Simulation summary

InB3SbAs3 [Pm]
functional: r2SCAN
ΔHf: 0.2 eV/atom

tetragonal RhW [P4/nmm]
functional: LDA
ΔHf: -0.1 eV/atom

Li3Ga [Fm-3m]
functional: RPA@r2SCAN
ΔHf: -0.2 eV/atom

cubic Al8NiCu3 [Pm-3m]
functional: r2SCAN
ΔHf: -0.3 eV/atom